We ran SevenNet-l3i5+D3(BJ) (machine-learned potential) on Cd3Mg3S4Se2 (Cm, no. 8) ([010], [001] shear strain component = +1.12%) and found that its energy relative to the unstrained cell is 0.250 meV/atom and its shear stress is 0.364 GPa.
We ran PET-OMAD-S (machine-learned potential) on CoSiV (Pnma, no. 62) ([001], [010] shear strain component = +1.12%) and found that its energy relative to the unstrained cell is 0.518 meV/atom and its shear stress is 1.253 GPa.
When rhombohedral rubidium germanium triiodide (-1.5% (10-10) biaxial strain) is calculated with PET-MAD-S 1.6 (machine-learned potential), the energy relative to the unstrained cell is 0.884 meV/atom and the mean in-plane stress, positive in tension is -0.226 GPa.
When zinc-blende Si0.5Sn0.5 (uniaxial [111] strain of -1%) is calculated with revPBE, the energy relative to the unstrained cell is 0.943 meV/atom and the uniaxial stress, positive in tension is -1.060 GPa.
We ran CHGNet 0.3.0 (machine-learned potential) on AgCo7O8 (R-3m, no. 166) (uniaxial [0001] strain of +1.5%) (remark: doubtful: it relaxed to a cell whose proportions differ from the given one's by over 8%) and found that its energy relative to the unstrained cell is 0.360 meV/atom and its uniaxial stress, positive in tension is 0.903 GPa.
We ran PBEsol on an isolated sheet of Sb2SeTe2 (under an in-plane biaxial strain of +1%) and found that its energy relative to the unstrained cell is 1.182 meV/atom and its mean in-plane stress, positive in tension is 0.795 N/m.
When CdI4Pb (P3m1, no. 156) (+3.6% (0001) biaxial strain) is calculated with r²SCAN+rVV10, the energy relative to the unstrained cell is 11.70 meV/atom and the mean in-plane stress, positive in tension is 1.280 GPa.
We ran rigid-ion Morse (force field) on MgZnO2 (R3m) (-1.5% biaxial strain in the (10-10) plane) and found that its energy relative to the unstrained cell is 2.700 meV/atom and its mean in-plane stress, positive in tension is -2.393 GPa.
We ran PET-OMat-S (machine-learned potential) on MnSe2Zn (C2/m, no. 12) (+1% (001) biaxial strain) and found that its energy relative to the unstrained cell is 1.436 meV/atom and its mean in-plane stress, positive in tension is 1.135 GPa.
When cadmium(II) sulfide (CdS) (P63/mmc, no. 194) (+3% (11-20) biaxial strain, out-of-plane dimension fixed) is calculated with PET-OMat-S (machine-learned potential), the energy relative to the unstrained cell is 17.11 meV/atom and the mean in-plane stress, positive in tension is 3.929 GPa.
We ran LDA on MoS4Zr (P-6m2, no. 187) (-2.4% (0001) biaxial strain, out-of-plane dimension fixed) and found that its energy relative to the unstrained cell is 17.93 meV/atom and its mean in-plane stress, positive in tension is -6.412 GPa.
When grattarolaite (Fe3PO7) (R3m) (-0.75% biaxial strain in the (0001) plane) is calculated with PET-OMat-S (machine-learned potential) (remark: not the ground state), the energy relative to the unstrained cell is 0.683 meV/atom and the mean in-plane stress, positive in tension is -1.235 GPa.
When ordered Ta0.5Nb0.5Co3 (P4/mmm, no. 123) (+1.6% (001) biaxial strain, out-of-plane dimension fixed) is calculated with MACE-MPA-0 (machine-learned potential), the energy relative to the unstrained cell is 9.899 meV/atom and the mean in-plane stress, positive in tension is 7.839 GPa.
We ran MACE-MPA-0+D3(BJ) (machine-learned potential) on ordered AlSe0.75S0.25 (P3m1, no. 156) (-1.5% (0001) biaxial strain) and found that its energy relative to the unstrained cell is 4.429 meV/atom and its mean in-plane stress, positive in tension is -2.070 GPa.
We ran PET-OMat-S (machine-learned potential) on zinc-blende GaN (F-43m) (-1.2% biaxial strain in the (110) plane) and found that its energy relative to the unstrained cell is 3.968 meV/atom and its mean in-plane stress, positive in tension is -4.622 GPa.
When TiNb2N3 (Immm) (+2% uniaxial strain along [001], other dimensions held) is calculated with MACE-MPA-0 (machine-learned potential), the energy relative to the unstrained cell is 4.629 meV/atom and the uniaxial stress, positive in tension is 6.837 GPa.
We ran rigid-ion Morse (force field) on BaSrZr2O6 (R3m) (+1.5% biaxial strain in the (0001) plane) (remark: doubtful) and found that its energy relative to the unstrained cell is 5.944 meV/atom and its mean in-plane stress, positive in tension is 4.280 GPa.
When As4In5N (R3m, no. 160) ([0001], [1-100] shear strain component = +6.75%) is calculated with GFN1-xTB (tight binding) (remark: doubtful: the cells may differ in a second way, such as a distortion that only some of them made, so their differences needn't come from the stated change), the energy relative to the unstrained cell is 1.601 meV/atom and the shear stress is 0.584 GPa.
We ran GFN1-xTB (tight binding) on InGaAlP3 (Imm2) (+1% biaxial strain in the (001) plane) and found that its energy relative to the unstrained cell is 1.327 meV/atom and its mean in-plane stress, positive in tension is 0.905 GPa.
We ran SevenNet-l3i5 (machine-learned potential) on ordered NiGe0.25Si0.75 (R3, no. 146) (+0.5% (0001) biaxial strain) and found that its energy relative to the unstrained cell is 0.230 meV/atom and its mean in-plane stress, positive in tension is 0.605 GPa.
When dicopper sulfide (Cu2S) (Pn-3m, no. 224) (+3% (001) biaxial strain, out-of-plane dimension fixed) is calculated with PBEsol, the energy relative to the unstrained cell is 14.85 meV/atom and the mean in-plane stress, positive in tension is 3.952 GPa.
When monocalcium ferrite (CaFe2O4) (Cmcm, no. 63) (uniaxial [001] strain of +2%) is calculated with SevenNet-0 (machine-learned potential), the energy relative to the unstrained cell is 2.438 meV/atom and the uniaxial stress, positive in tension is 3.487 GPa.
When ordered ZrBr2.5Cl1.5 (P1, no. 1) (+1.2% (010) biaxial strain) is calculated with PET-OMat-S+D3(BJ) (machine-learned potential), the energy relative to the unstrained cell is 0.843 meV/atom and the mean in-plane stress, positive in tension is 0.349 GPa.
We ran PBE on Si3C (R3m) (-2% uniaxial strain along [0001]) (remark: doubtful) and found that its energy relative to the unstrained cell is 4.604 meV/atom.